First-principles data

Task: estimate the MS0 result for the (110) surface of Ta4Mo5 in I4/mmm (13.6 Å film).
Answer: N(E) within ~0.2 eV of E<sub>F</sub> 0.756 states/eV per atom